r²SCAN gives RbWSbO6 in #46 a volume of 15.2 Å^3/atom.
r²SCAN gives Sc2CoZn16 in R3m a volume of 14.8 Å^3/atom.
r²SCAN gives ScHfCo10 in #47 a volume of 12.9 Å^3/atom.
r²SCAN gives GdFe2Si2 in #139 a volume of 15.8 Å^3/atom.